Computed values

Task: estimate the HISS result for a Si-centred dangling bond with mixed Si₂Ge back-bonding near SiO2 on Si-strained Si0.75Ge0.25(110) (0.8 Å into the Si0.75Ge0.25 from interface 2, total charge +1, reaction: Si-H + H in a bond of the channel → bare Si + H2) (remark: one path at one site in one model; an end point may not be fully relaxed; more than one step, with one saddle converged; the same calculation in HSE06 missed its lab check).
Answer: E_TS relative to isolated DB⁰ + H2(g) + h⁺ at the Si0.75Ge0.25 VBM 0.66 eV